{"compound": "AlAsO₄", "space_group": "Cmmm", "method": "GGA-PBEsol", "polycrystalline transverse sound velocity [km s⁻¹]": 5.351, "θD from elastic constants [K]": 847.1}
{"compound": "BaCuSn", "space_group": "P6₃/mmc", "method": "HSE06", "remark": "without LO-TO splitting", "highest phonon wavenumber at q = 0 (without LO–TO splitting) [cm^-1]": 166}
{"compound": "TaIrGe", "space_group": "P-62m", "method": "GGA-PBEsol", "formation energy [eV atom⁻¹]": -0.40}
{"compound": "Zr₂PdAg₃In₂", "space_group": "P4̄m2", "method": "HSE06", "remark": "doubtful: it includes the strain energy of another functional's geometry", "formation energy [eV atom⁻¹]": -0.36}